Compound, Symmetry, System, Theory, Result
Sr3Cu2Ga7, C2/m, "Mn substituting for Cu, 1 in 6", r²SCAN, substitutional energy 0.06 eV
orthorhombic Au₄Cd₄Ba₃, Immm, -, r²SCAN, volumetric mass density 9.120 g/cc; mean NN distance 3.026 Å; a-axis lattice constant 4.640 Å; lattice constant b 8.209 Å; c-axis lattice parameter 15.77 Å; average bond length from Cd to its 10 closest atoms 3.241 Å